1. diffusion of the Ru self-interstitial along the coincidence interface of RuAl(110) with O-terminated α-quartz SiO2(0001), 10:6 supercell match, relative rotation 0°, with the strain (1.1% and -1%) applied to SiO2: RPBE (remark: the same calculation in r2SCAN missed its lab check; an idealized interface; the defect's lowest form includes an antisite, and might come apart; a path might leave an antisite behind; not relaxed in its magnetic state; the interface was relaxed in a higher electronic state) [001] migration barrier 2.05 eV, [1-10] migration barrier 2.05 eV, minimum migration barrier over directions, relative to the bulk value 1.99 eV, migration barrier in the easiest direction minus the bulk's, plus the segregation energy -1.98 eV
2. reaction Ru(EtCp)(dmpd)* → Ru(EtCp)* + dmpd* on Ru(10-15) precovered with 1.2 (EtCp) per nm², 1.69 nm² cell, dmpd: 2,4-dimethylpentadienyl: optB88-vdW//rev-vdW-DF2 (remark: the same calculation in rev-vdW-DF2 missed its lab check on clean surfaces' barriers) activation energy (Ea) relative to the adsorbed reactant state 0.03 eV, ETS relative to the gas-phase reactant -3.84 eV
3. a free-standing (010) film of 6 cation layers cut from polar orthorhombic (Pca21) HfO2, polar axis c, 2×1 cell, bare, doped with 2 Gd for Hf and 1 O vacancy per 53 Å² cell, dopants in the second cation layer at the face with the higher vacuum level before doping: one-shot HSE06 on r2SCAN+rVV10 orbitals and geometries (remark: not checked against measurements) dissolution energy of bixbyite Gd2O3 with displaced host cations forming monoclinic HfO2 -0.371 eV per Gd
4. one Kr atom on free-standing monolayer h-BN with a triangular 16-atom hole (ten B and six N) whose 12 rim atoms are replaced by O, the relaxed defect's two sides differ, and one is called the upper: r2SCAN+rVV10 (remark: r2SCAN+rVV10 missed its lab check on the few such cases measured) adsorption energy in the physisorption well on the upper side, negative if bound -0.105 eV
5. HfZrO4 in Pc, Ga on Hf's site next to Ta on Hf's site, polar orthorhombic phase, Hf and Zr in alternate (001) planes, charge -2, atom: O with 1 Ta at 1.90 Å, 2 Zr at 2.13 to 2.23 Å and 1 O at 2.43 Å, 1.9 Å from the defect: r²SCAN ground-state Bader charge of O -1.26 e, Bader charge difference Δq of O (defective minus pristine crystal) 0.09 e
6. SnO2 in the amorphous state, one Kr atom, deepest energy well in a single cell, centered 1.86 Å from the closest atom of the undisturbed matrix, with a closest contact of 2.63 Å between Kr and O: r2SCAN+rVV10 (remark: not checked against measurements; a learned potential made the glass) incorporation energy relative to the isolated gas species (negative if bound) 3.06 eV, zero-point vibrational energy (ZPVE) correction to the solution energy 0.03 eV
7. β-Si3N4(0001) surface with 6.0 NH2 groups and 6.0 NH groups per nm², etch step (*N)2(*NH)SiH + HF(g) → (*N)2SiHF···*NH2 (HF adding across the Si-N back bond (to *NH)), lateral cell size: 1.50 nm²: transition-state theory on HSE06-D3(BJ)//r2SCAN+rVV10 with a ωB97M-V cluster correction (remark: r2SCAN+rVV10 missed its lab check on barriers; a higher saddle may lie on the way) decadic logarithm of the barrier-crossing rate constant in s⁻¹ from the adsorbed state at 25 °C -9.3, decadic logarithm of the barrier-crossing rate constant in s⁻¹ from the adsorbed state at 250 °C 0.2, decadic logarithm of the barrier-crossing rate constant in s⁻¹ from the adsorbed state at 600 °C 5.2
8. HfO2 in Pca21, Ta on Hf's site next to interstitial H, charge -1, C1 symmetry, local vibrational mode: the 3rd highest of 3: HSE06 at r2SCAN's lattice wave number within the harmonic approximation 1025 cm-1
9. La2O3(0001) (hexagonal, hydroxylated, 10.0 OH/nm²), C atom (in C3H7AlO; bonded to 3 H and C; one of 2 alike) of the adsorbed product of the step O-H* + O-AlMe(OiPr)* → (O)2Al(OiPr)* + CH4 (earlier: AlMe2(OiPr) monomer binds at O-H and loses Me as CH4), adsorbed at a surface density of 0.83 × 10¹⁴ per cm²: HSE06 ΔSCF on r2SCAN+rVV10 geometries (remark: its lab check passed, but had no case like this; one of several forms of this termination; the surface is metastable, as it has a lower form; the product may have lower forms; a little less sure, as it converged slowly) C 1s binding energy (referenced to the vacuum level of the adsorbate-free surface, calibrated to one measured line) 289.20 eV
10. diamond cubic elemental silicon in Fd-3m, no. 227, defect pair of a substitutional antimony impurity and a substitutional selenium impurity (Sb_Si–Se_Si), energetically preferred configuration in each charge state: r²SCAN lowest of the three principal elastic dipole components, charge +1, Fermi level pinned to the VBM (positive = lattice dilation) 6.4 eV, P2 (principal elastic dipole components ordered P1 ≤ P2 ≤ P3, positive = expansive), q = +1, EF = E_VBM 6.4 eV, most positive principal value of the elastic dipole tensor for charge state +1, Fermi level pinned at the VBM (positive for an expansive defect) 16.9 eV
11. indium mononitride (InN) in P63mc, no. 186, wurtzite phase, under uniaxial tensile stress in the [2-1-10] direction: r²SCAN bond distance r_In–N (bond with the largest elongation, ε_tensile = 0%) 2.161 Å, bond distance r_In–N (bond with the largest elongation, ε_tensile = 1%) 2.165 Å, bond distance r_In–N (bond with the largest elongation, ε_tensile = 2.5%) 2.172 Å, bond distance r_In–N (bond with the largest elongation, ε_tensile = 5%) 2.184 Å, bond distance r_In–N (bond with the largest elongation, ε_tensile = 7.5%) 2.198 Å, bond distance r_In–N (bond with the largest elongation, ε_tensile = 10%) 2.213 Å
12. clean Rh(111) surface, C atom (in CH3; bonded to 3 H, and to 3 Rh of the surface) of the adsorbed product of the step Pt(MeCp)Me3 → Pt(MeCp)Me2* + Me*, adsorbed at a surface density of 1.01 × 10¹⁴ per cm²: r2SCAN ΔSCF on r2SCAN+rVV10 geometries (remark: not checked against measurements; the product may have lower forms) core-level C 1s binding-energy shift (relative to C bonded to 3 H and C in gaseous Pt(MeCp)Me3, after adding the adsorbate-free surface's work function) -1.66 eV, initial-state part of the C 1s shift (relative to C bonded to 3 H and C in gaseous Pt(MeCp)Me3, after adding the adsorbate-free surface's work function) 1.86 eV, final-state (screening) part of the C 1s shift (relative to C bonded to 3 H and C in gaseous Pt(MeCp)Me3, after adding the adsorbate-free surface's work function) -3.52 eV